Calculated properties

bare W(110) versus amorphous Si<sub>3</sub>N<sub>4</sub> with 4.3 NH<sub>2</sub> and 4.3 NH per nm², initial uptake of HfCl4 after the inhibitor 1,3-dimethylimidazol-2-ylidene (100 Pa; a full layer wherever it stays), p<sub>precursor</sub> = 10 Pa; transition-state theory on optB88-vdW//r²SCAN+rVV10 (no better than guessing on published processes) (remark: r2SCAN+rVV10 missed its lab check on sticking probabilities; first steps on ideal surfaces, not a film's selectivity; one patch of a glass that a learned potential made; the limits are for a further step that takes 1 s or no time; the slab has a lower form; this approach missed its lab check on selectivity; uptake on Si3N4 may be too high; uptake on W(110) is rough); lower bound on log10 of the ratio of uptake rates, W(110) to Si<sub>3</sub>N<sub>4</sub>, at 150 °C: -15.5; lower bound on log10 of the ratio of uptake rates, W(110) to Si<sub>3</sub>N<sub>4</sub>, at 250 °C: -15.9; lower bound on log10 of the ratio of uptake rates, W(110) to Si<sub>3</sub>N<sub>4</sub>, at 350 °C: -16.2; upper limit of log10 of the uptake rate on W(110) over that on Si<sub>3</sub>N<sub>4</sub> at 150 °C: -5.6; upper limit of log10 of the uptake rate on W(110) over that on Si<sub>3</sub>N<sub>4</sub> at 250 °C: -5.4; upper limit of log10 of the uptake rate on W(110) over that on Si<sub>3</sub>N<sub>4</sub> at 350 °C: -5.2
Si-terminated NbSi<sub>2</sub>(10-12) surface with one Si atom at 4.1 Å depth replaced by In; rev-vdW-DF2; vertical position of In above the clean surface's outermost atoms: -4.05 Å; In offset from the lattice site: 0.10 Å; In–Si NN distance: 2.67 Å; In–Nb NN distance: 2.75 Å; In Bader charge: -0.02 e; maximum host-atom displacement Δr<sub>max</sub>: 0.24 Å